We ran PBE+D3(BJ) on ZnSiN2 (R3m) and found that its elastic constant C13 is 91.69 GPa, its elastic constant C33 is 369.6 GPa and its elastic constant C44 is 75.04 GPa.